Calculated properties

r²SCAN run on monoclinic ordered AuAlS0.5Te0.5Se [#5] finished: mean bond length between the Au site and its 4 nearest neighbours = 2.683 Å
HSE run on monoclinic AuCdAlS3 [#8] finished: mean bond length between the Au site and its 4 nearest neighbours = 2.576 Å
r²SCAN run on AuZnGaSe3 [Cm] finished: mean bond length between the Au site and its 4 nearest neighbours = 2.604 Å
r²SCAN run on monoclinic Ba2AuIn3 [#8] finished: mean bond length between the Au site and its 4 nearest neighbours = 3.009 Å
GGA-PBEsol run on monoclinic Au2CdGeSe2Te2 [#5] finished: mean bond length between the Au site and its 4 nearest neighbours = 2.669 Å
r²SCAN run on monoclinic Au2HgGeS2Se2 [#5] finished: mean bond length between the Au site and its 4 nearest neighbours = 2.718 Å
GGA-PBEsol run on monoclinic AuGaSeTe [#9] finished: mean bond length between the Au site and its 4 nearest neighbours = 2.642 Å
GGA-PBEsol run on monoclinic KTlAu4Nb2S8 [#6] finished: mean bond length between the Au site and its 4 nearest neighbours = 2.485 Å